compound; symmetry; case; theory; remark; energy of formation [eV]
MoZn3; Pm-3m; neutral zinc monovacancy (VZn), Zn-rich limit, 32-atom supercell; DFT-HSE06; doubtful: it includes the strain energy of another functional's geometry; 2.14
NbIrNi4; F-43m; neutral Ni-on-Ir antisite, 24-atom cell, from the pure elements; AM05; doubtful: it includes the strain energy of another functional's geometry; 0.57
PbBiO2F; P2_1/m; neutral oxygen monovacancy (VO) (next to 3 Bi and 1 Pb), 30-atom supercell, elemental reference states; SevenNet-l3i5 (machine-learned potential); -; 3.80
Pd2Te3; R-3; neutral palladium monovacancy (VPd) (8-fold site), Pd-rich limit, 40-atom supercell; DFT-r2SCAN; doubtful; 0.44
SrCa3Au4; P4/mmm; neutral interstitial hydrogen (H(i)), 32-atom supercell, elemental reference states; vdW-DF2; doubtful: it includes the strain energy of another functional's geometry; 0.15
Hf3Ir2Au3; P-62m; neutral hafnium antisite on the iridium site (HfIr), 24-atom supercell, elemental reference states; DFT-r2SCAN; doubtful; 3.56
SrPd2Zn; C2/m; neutral palladium antisite on the strontium site (PdSr) (20-fold site), 36-atom supercell, elemental reference states; DFT-r2SCAN; -; 1.51
Na2MnZrSe4; P2/m; neutral sodium monovacancy (VNa) (site 1 of 2), 32-atom supercell, elemental reference states; DFT-r2SCAN; not the ground state; 2.21
TiAlN; I-4m2; neutral titanium monovacancy (VTi), 30-atom supercell, elemental reference states; MS0; doubtful: it includes the strain energy of another functional's geometry; 1.73
W5Mo5Ge6; P1; neutral Ge vacancy (next to 5 Mo and 5 W), 32-atom cell, from the pure elements; DFT-HSE06; doubtful: it includes the strain energy of another functional's geometry; 2.10
TaTi3Si2Ge2; Pmm2; neutral Si vacancy (site 2 of 2), 32-atom cell, from the pure elements; PET-OMAD-S (machine-learned potential); -; 2.18
In7P6Sb; R3m; neutral phosphorus monovacancy (VP) (site 2 of 6), 42-atom supercell, elemental reference states; DFT-r2SCAN; -; 2.98
Pb6SnS7; Immm; neutral tin antisite on the lead site (SnPb) (site 3 of 3), 28-atom supercell, elemental reference states; MACE-MPA-0 (machine-learned potential); -; 0.31
Cs2IrFCl5; I4mm; neutral chlorine monovacancy (VCl) (site 2 of 2), 36-atom supercell, elemental reference states; DFT-PBEsol; -; 1.89
SrMg2Ti2O7; Imm2; neutral O vacancy (next to 2 Ti), 24-atom cell, from the pure elements; r2SCAN+D3(BJ); -; 6.49
Nb3SnS6; P6_322; neutral sulfur antisite on the tin site (SSn), 40-atom supercell, elemental reference states; DFT-r2SCAN; -; 2.23
MgScZr2; Pmm2; neutral zirconium monovacancy (VZr) (next to 2 Mg, 4 Sc and 6 Zr), 32-atom supercell, elemental reference states; MACE-MPA-0 (machine-learned potential); -; 2.01
Cu2Si; P-62m; neutral silicon monovacancy (VSi) (site 1 of 2), Si-rich limit, 27-atom supercell; DFT-PBEsol; -; 0.43
MgSc3Au2; P4/mmm; neutral Mg-on-Sc antisite (14-fold site), 54-atom cell, from the pure elements; SevenNet-0 (machine-learned potential); -; 0.59
Hf3CN2; P4/mmm; neutral N vacancy (site 1 of 3), 48-atom cell, from the pure elements; PET-OMAD-S (machine-learned potential); -; 3.84
Ag3VS3Se; R3m; neutral interstitial silver (Ag(i)), 32-atom supercell, elemental reference states; DFT-r2SCAN; doubtful: it includes the strain energy of another functional's geometry; 0.82
Ni3ZnSi2; P6/mmm; neutral zinc antisite on the silicon site (ZnSi), 36-atom supercell, elemental reference states; DFT-PBEsol; -; 1.14
SnC; P3m1; neutral interstitial tin (Sn(i)), C-rich limit, 30-atom supercell; DFT-r2SCAN; -; 6.78
SrIrIn6; Pmma; neutral strontium monovacancy (VSr), 32-atom supercell, elemental reference states; DFT-HSE06; doubtful: it includes the strain energy of another functional's geometry; 2.10
LaZnF5; C2/c; neutral lanthanum monovacancy (VLa), 28-atom supercell, elemental reference states; r2SCAN+D3(BJ); -; 19.10
Sc2TaNbO8; C2; neutral O vacancy (site 2 of 4), 24-atom cell, from the pure elements; DFT-PBEsol; -; 5.73
Mg3Zn8Ga; Cm; neutral zinc monovacancy (VZn) (site 2 of 6), 36-atom supercell, elemental reference states; DFT-r2SCAN; -; 0.41
In4Ga2P3Sb3; P1; neutral indium monovacancy (VIn) (site 1 of 4), 36-atom supercell, elemental reference states; SOGGA; doubtful: it includes the strain energy of another functional's geometry; 2.26
CsCl-type TiZn; -; neutral zinc monovacancy (VZn), Zn-rich limit, 32-atom supercell; SevenNet-0 (machine-learned potential); -; 1.50
CaAuZn2Ge; I4mm; neutral Au vacancy, 25-atom cell, from the pure elements; DFT-PBEsol; -; 1.68
Nb3GaC; Cmcm; neutral Ga vacancy, 30-atom cell, from the pure elements; r2SCAN+SOC; doubtful: it includes the strain energy of another functional's geometry; 3.26
ScGeSb3Te7; P3m1; neutral germanium antisite on the tellurium site (GeTe) (site 2 of 7), 36-atom supercell, elemental reference states; MACE-MPA-0 (machine-learned potential); doubtful: it includes the strain energy of another functional's geometry; 0.93